Computed values

| formula | symmetry | case | functional | remark | result |
|---|---|---|---|---|---|
| amorphous In-Ga oxide (In:Ga = 3:1) | - | Ga atom (bonded to 4 O; to 5 O without the defect; 2.23 Å from the defect) at an O vacancy holding two H (charge +2; as one H on metal and a hydroxyl; the missing O was bonded to 2 In and 2 Ga; nearest metals Ga at 2.0 Å, In at 2.2 Å, Ga at 2.2 Å, In at 2.7 Å and Ga at 3.4 Å) | HSE06 on r²SCAN geometries | such values missed their lab check; a learned potential made the glass | gallium-71 quadrupolar coupling C_Q 37.2 MHz |
| low-cristobalite SiO₂(101) with 4.9 single silanol groups per square nanometre | - | reaction O-SiMe3* + AlCl3 → O-AlCl2* + SiMe3Cl (inhibitor's displacement; following O-H* + SiMe3(NMe2) → O-SiMe3* + HNMe2; the grafted Si is bonded to one O of the surface), slab model with a 1.63 nm² lateral cell | ωB97M-V//r²SCAN+rVV10 | not checked against measurements; a higher saddle may lie on the way; other bonds change too | activation barrier from the adsorbed state 1.33 eV; transition-state energy relative to the separated reactants -0.33 eV; barrier for the back reaction of the adsorbed products 1.10 eV; overall energy barrier including desorption (largest rise from any state to a later one) 1.33 eV |
| interstitial Ga in amorphous In₂O₃ | - | q = +3, EF = Eg/2 above the VBM, average of the lowest-energy sites of all cells | DD-PBE0 on r²SCAN geometries | not checked against measurements; a learned potential made the glass | dissolution energy with respect to a free Ga atom -7.94 eV |
| In-Ga-Zn oxide (amorphous, 3:1:2 metal atomic ratio) | - | In atom (with a share of the trapped electrons; neighbours O at 2.12, 2.14, 2.30 and 2.37 Å; nearest metal In at 2.87 Å; 1.69 Å from the defect) at an O vacancy holding one H (charge -1; as H on metal; the missing O was bonded to 2 In and 2 Zn; nearest metals In at 1.3 Å, In at 1.7 Å, In at 2.8 Å, Zn at 3.8 Å and Ga at 3.8 Å) | HSE06 on r²SCAN geometries | such values missed their lab check, which had only other elements; a learned potential made the glass; metals trap two of the electrons, and in HSE06 such forms are almost never as stable as charge +1 | C_Q(¹¹⁵In) 393 MHz; η (EFG) 0.49 |
| gas-phase dissociative electron attachment e⁻ + RuCp(SiH3)(CO)2 → RuCp(SiH3)(CO)⁻ (rearranged) + CO | - | - | ωB97M-V//ωB97X-D3(BJ) | not checked against measurements | 0 K thermochemical threshold energy 0.51 eV |
| amorphous organosilicate dielectric (SiCOH) averaging 0.33 methyl groups per silicon atom (simulated as Si₃₀C₁₀O₅₅H₃₀) | - | reaction Si-CH3 + HF → Si-F + CH4 of one molecule with one Si-CH3 bond, a single 1.83 Å bond, picked for its low product energy, between the attacked Si (bound to 3 O, 1 C) and the leaving C (bound to 3 H, 1 Si, angles to the bond 110°, 111°, 112°) | r²SCAN+rVV10 | not checked against measurements; the glass is a bond-switching model | energy of the unreacted molecule adjacent to the bond vs. the isolated molecule and guest-free glass -0.14 eV |
| In-Ga-Zn oxide (amorphous, 10:1:1 metal atomic ratio) | - | In atom (bonded to 6 O; 3.82 Å from the defect) at an O vacancy holding two H (charge 0; as two H on metals; the missing O was bonded to 3 In and 1 Zn; nearest metals In at 2.1 Å, In at 2.2 Å, Zn at 2.3 Å, In at 3.1 Å and In at 3.2 Å) | HSE06 on r²SCAN geometries | such values missed their lab check, which had only other elements; a learned potential made the glass | C_Q(¹¹⁵In) -234 MHz |
| coherent, periodic (110) multilayer of perovskite-phase SrTiO₃ and CaTiO₃ | - | cation planes per layer: 1 and 1 alternating, stress: 0, space group: P42mc, axes: pseudocubic, a ≤ b | r²SCAN+rVV10 | this method missed its lab check; the cell is polar, so this may be a frozen ferroelectric's response; omits the quantum motion that keeps real SrTiO3 non-polar | polar soft-mode frequency ωSM along a 101 cm^-1; soft-mode frequency along the b axis 101 cm^-1; soft-mode frequency along the c axis 95 cm^-1; soft-mode fraction of the ionic dielectric constant along a 0.42; fraction of the b-axis ionic permittivity due to the soft mode 0.42; soft-mode fraction of the ionic dielectric constant along c 0.35 |
| copper | No. 225 | Ru-P pair (Ru on Cu's site and P on Cu's site), 4.43 Å pair in a 108-site cell, parent sites 4.37 Å apart, 2 host atoms common to both first shells | RPBE on rescaled r²SCAN geometries | the same calculation in r2SCAN missed its lab check on indium's pairs in Cu and Ag | pair binding energy (positive when binding is favorable) 0.062 eV |
| interstitial B at the coincidence interface of tetragonal MoSi2(110) with β-Si3N4(0001) | - | area per solute 0.53 nm², supercell with 3:1 surface cells, rotation angle 29.9°, in-plane strains in Si₃N₄ of 3.1% and 2.8% | r²SCAN | not checked against measurements; an idealized interface, with no sites tried inside the Si3N4; the fracture surfaces are metastable; may not be fully relaxed | E_seg,FS (interstitial site in bulk MoSi₂, solute on the MoSi₂ fracture surface, negative if favourable) -1.66 eV |
| a shorted capacitor of polar (Pca21) Hf0.5Zr0.5O2 (001) between Si-ended CoSi2(001) electrodes | - | 8 cation planes thick, ordered alloy, fluorite-type CoSi2 strained to fit the film, abrupt single-domain model, polarization counted from cubic fluorite | r²SCAN+rVV10 | not checked against measurements; the electrode is strained by up to 5.1% | out-of-plane electric field E_film (negative if opposed to the polarization P) -0.6 MV/cm |
| SiH₃CH₂CHCH₂ adsorbed on the (010) surface of NiSi with mixed Ni/Si termination (lattice parameters b < a < c) | - | - | rev-vdW-DF2 | this method missed its lab check | adsorption energy E_ads (negative = bound) -2.68 eV; formation energy relative to CH₄(g), SiH₄(g) and H₂(g) 0.36 eV |
| gaseous HfCl2(NEt2) | - | name: dichloro(diethylamido)hafnium | ωB97M-V without VV10//ωB97X-D3(BJ) | - | total dipole moment 3.67 D |
| V_O + F near the interface of a-HfO₂ on a-InGaZnO₄ | - | z = 6.3 Å into amorphous InGaZnO₄, with z = 0 at interface 1 | HSE | one site in one model; includes a wider rearrangement of the stack; not checked against measurements | fluorine binding energy (positive when bound, relative to the free atom) for EF at the bottom of the conduction band of amorphous InGaZnO₄ 4.80 eV |
| Ru(0001) with 1.0 F per nm² on its terrace | - | etch step *Ru + *F → RuF(g) (the Ru is an adatom, and takes F from the terrace), 1.01 nm² cell | r²SCAN+rVV10 | the saddle may be that of another motion | Bader charge on the reacting F atom in the transition state -0.66 e |
| gaseous n-C3F7 | - | name: heptafluoropropyl radical | binary-encounter-Bethe (BEB) theory on Hartree-Fock orbitals with an ωB97M-V threshold | not checked against measurements | Maxwellian EII rate coefficient at kT_e = 2 eV 3.5e-17 m³/s; Maxwellian EII rate coefficient at kT_e = 3 eV 3.6e-16 m³/s; Maxwellian EII rate coefficient at kT_e = 5 eV 3.6e-15 m³/s; Maxwellian EII rate coefficient at kT_e = 10 eV 3.3e-14 m³/s |
| appearance of F⁺ from gaseous WF₃(NH₂) under electron impact (co-products: WF₂(NH₂) + 2 e⁻) | - | - | B2GP-PLYP-D3(BJ)//ωB97X-D3(BJ) | not checked against measurements; a ground state's spin is unsure | 0 K thermochemical threshold energy 22.58 eV |
| Si(100)-(2×1):H surface (initially one H per dimer atom) with HF added at a coverage of 0.8 nm⁻² | - | recoil ejection of SiHF from the surface, recoil: 6.135 eV to whole SiHF, direction: outward normal, Si-Si bonds to surface: 2, depth of group's Si below highest atom: 1.34 Å, cell: 1.18 nm², temperature: 0 K, one trajectory | r²SCAN molecular dynamics | - | normal kinetic energy of SiHF at 11.8 fs 5.14 eV; normal kinetic energy of SiHF at 22.3 fs 3.66 eV; normal kinetic energy of SiHF at 37.3 fs 1.92 eV; normal kinetic energy of SiHF at 61.3 fs 0.60 eV; normal kinetic energy of SiHF at 106.3 fs 0.25 eV; normal kinetic energy of SiHF at 157.3 fs 0.22 eV |
| elementary step CHNH₂* → NH₂* + CH* on IrAl(110) with mixed Al/Ir termination | - | - | rev-vdW-DF2 | - | length of the breaking C-N bond in the transition state 2.38 Å; abs(ν_imag) at the TS, rigid slab 169 cm^-1; net adsorbate charge at the transition state from Bader analysis -0.98 e; zero-point energy correction to the forward activation energy -0.14 eV |
| Si₀.₅Ge₀.₅(100)-(2×1):H (1 H per dimer atom) | - | reaction Ge-H* + BuSH → Ge-SBu* + H2 (BuSH = butanethiol), 1.22 nm² slab cell, gas phase at 10 Pa | transition-state theory on r²SCAN+rVV10 | this method missed its lab check on sticking probabilities; one random arrangement of the alloy; with estimated vibrations | log10 of the prefactor of the reaction from the adsorbed state in s⁻¹ at 250 °C 11.5; log10 of the first-order rate constant for reaction of the adsorbed species, in s⁻¹, at 250 °C -4.9 |
| appearance of Cl⁺ from gaseous MoCl₂Br under electron impact (co-products: MoClBr + 2 e⁻) | - | - | B2GP-PLYP-D3(BJ)//ωB97X-D3(BJ) | not checked against measurements | 0 K thermochemical threshold energy 16.87 eV |
| a Si dangling bond (backed by two Ge and one Si) near the interface of HfO2/SiO2 on Si0.75Ge0.25(001) strained to Si | - | 0.6 Å into the Si0.75Ge0.25 from interface 4, the lower (001) face of Si0.75Ge0.25 against SiO2 | HSE | one site in one model | total spin magnetization in charge state +1 0.00 Bohr magnetons; length of the shortest bond formed by the Si atom, with Ge, charge state +1 2.313 Å; intrinsic atomic orbital (IAO) partial charge of Si in charge state +1 0.23 e |
| hexafluorobutadiene adsorbed on bare Co(0001) | - | coverage 1.19 × 10¹⁴ cm⁻², molecular state | r²SCAN+rVV10 | - | net atoms-in-molecules (Bader) charge on the adsorbate -1.06 e; work function change upon adsorption 0.11 eV; absolute value of the Hirshfeld magnetic moment on the adsorbate 0.20 Bohr magnetons |
| N on O's site in amorphous InGaZnO4 of low density (5.53 g/cm³) | - | - | DD-PBE0 | a learned potential made the glass; not checked against measurements, and a related check on crystals missed; a single hole may be bound too weakly | standard deviation over sites of the effective correlation energy U 0.75 eV |